DFT results

Compound; Space group; System; Theory; Result
BaPdCuGa; No. 160; +3% biaxial strain in the (0001) plane; TM; "DOS near E_F (about ±0.2 eV) 0.616 states/eV per atom; Fermi velocity averaged over the Fermi surface 4.916 10⁵ m/s; strain energy 18.88 meV per atom; half-trace of the in-plane stress tensor (compression negative) 4.582 GPa"
Z-phase NbCrN; -; -1% uniaxial strain along [001]; DFT-r2SCAN; "DOS near E_F (about ±0.2 eV) 0.366 states/eV per atom; strain energy 1.668 meV per atom; tension-positive uniaxial stress -4.858 GPa"
CoBiSe; No. 31; -; HSEsol; "DOS near E_F (about ±0.2 eV) 0.106 states/eV per atom; G_VRH 74.01 GPa; modulus of elasticity (Hill average) 181.3 GPa; VRH Poisson's ratio 0.225; speed of sound (longitudinal, polycrystalline) 4.537 km/s; transverse wave speed c_T in a polycrystalline solid 2.703 km/s"
Sc₂SiS; No. 166; -; BEEF-vdW; "DOS near E_F (about ±0.2 eV) 0.299 states/eV per atom; Fermi velocity averaged over the Fermi surface 4.405 10⁵ m/s"